Crystal  Symmetry  System  Theory  Remark  Result  observed
triclinic Bi2Rh  -  (010) surface plane, film 12.8 angstroms in thickness  r²SCAN+SOC  -  computed band gap Eg 0.00 eV  bulk Bi2Rh (phase not stated): band gap 0 eV (a metal, no gap)
delta′-dititanium nitride  I41/amd, no. 141  -  HISS  -  average DOS within approximately ±0.4 eV of the Fermi level 0.306 states/eV per atom  -
Ca2CrN3  P-1, no. 2  (100) surface plane, film 4.7 angstroms in thickness  DFT (PBEsol)  -  E_surf 0.93 J m-2  -
Sc2AsS  R-3m  (11-20) surface, 13.1 Å film  HSE06 hybrid DFT  doubtful: it includes the strain energy of another functional's geometry  E_surf 1.23 J m-2  -
AlO3Sn  P-31m, no. 162  (11-20) surface plane, film 5.0 angstroms in thickness  DFT (PBEsol)  -  computed Eg^dir 2.612 eV  -
GaMn4Ta  F-43m, no. 216  neutral Ga monovacancy, calculated in a cell of 24 atoms  DFT (PBEsol)  -  average DOS within approximately ±0.4 eV of the Fermi level 1.231 states/eV per atom; spin polarisation in the vicinity of the Fermi level 22.29 %; net spin magnetic moment per cell 6.827 μB; largest local magnetic moment (spin contribution) 0.744 μB  -
LiNbO3-type O3PbZn  R3c, no. 161  neutral Pb monovacancy, calculated in a cell of 40 atoms  r2SCAN meta-GGA  -  mean outward displacement of first-shell atoms from the defect site 0.193 Å; largest host-atom relaxation distance 0.285 Å  -
LuF3  Pm-3m  neutral Li interstitial, 32-atom cell  vdW-DF-C09  -  net spin magnetic moment per cell 1 μB; largest local magnetic moment (spin contribution) 0.122 μB  -